First-principles data

At the BEEF-vdW level, RhCo3Al4 (P4/mmm, no. 123) shows a DOS within ~0.4 eV of EF of 0.478 states/eV per atom. At the r2SCAN+D3(BJ) level, In2Ga2TeS5 (Cm, no. 8) shows an E_form of -0.77 eV/atom. According to r2SCAN, neutral interstitial C in RuRhPt6 (P4/mmm, no. 123) (32 atoms per supercell) has a maximum displacement of a host atom from its unrelaxed position of 0.111 Å. At the r2SCAN level, a neutral Ca interstitial in CaMgCu (Pbcm, no. 57) (supercell size: 24 atoms, reference: pure elements) shows an E_form of 2.46 eV. According to PET-OMAD-S (machine-learned potential), the (010) surface plane of CuGe2As3 (Imm2, no. 44) (11.8 Å thick layer) has a specific surface energy of 0.68 J/m2. At the r2SCAN level, a neutral Ti vacancy in TiNiSi (P-62m, no. 189) (27 atoms per supercell) shows a mean radial shift ⟨Δr⟩ of the defect's first neighbours (negative if inward) of -0.032 Å and a maximum displacement of a host atom from its unrelaxed position of 0.328 Å. At the r2SCAN-L level, B4P3N (Imm2) shows a computed band gap Eg of 0.57 eV. According to r2SCAN, neutral Zr on the Pd site (next to 8 Pd and 4 Zr) in ZrPd6Bi (P4/mmm, no. 123) (32 atoms per supercell) has a DOS within ~0.4 eV of EF of 0.549 states/eV per atom. According to r2SCAN, the (100) surface plane of Ca2Zr3O8 (C2/m, no. 12) (15.7 Å thick layer) has a computed Eg^dir of 4.310 eV. According to HSE06, Mg substituting for Zn in BaIrNiZn (R3m) (1 in 8) has a DOS within ~0.4 eV of EF of 0.404 states/eV per atom. At the r2SCAN+SOC level, Si substituting for Sn in SnGe5 (P21/m, no. 11) (1 out of 8) shows a DOS within ~0.4 eV of EF of 0.038 states/eV per atom. At the HSE06 level, the (001) surface of Y4CoPd (C2/c) (10.2 Å film) shows a computed band gap Eg of 0.00 eV.